{"compound": "SiMe3(OMe) adsorbed on bare Mo(110)", "system": "molecularly adsorbed at 0.89 per nm²", "method": "r2SCAN+rVV10", "minimum O-Mo distance between adsorbate O and surface Mo [Å]": 2.33, "maximum change in Si–O bond length upon adsorption [Å]": 0.054, "maximum change in C–O bond length upon adsorption [Å]": 0.023, "maximum change in C–H bond length upon adsorption [Å]": 0.019}